According to PBEsol, Ag migration in bulk fcc Cu (remark: the same calculation in r2SCAN missed its lab check) has an activation energy including any defect formation of 1.92 eV.

According to PBEsol, Ti diffusion along the Σ5(310)[001] symmetric tilt GB in bcc Mo (remark: the same calculation in r2SCAN missed its lab check) has an activation energy including any defect formation (along [001]) of 2.85 eV, an activation energy including any defect formation (along [1-30]) of 3.25 eV, an activation energy in the easiest direction minus the bulk's of -1.53 eV and an activation energy in the easiest direction minus the bulk's, plus the segregation energy of -1.47 eV.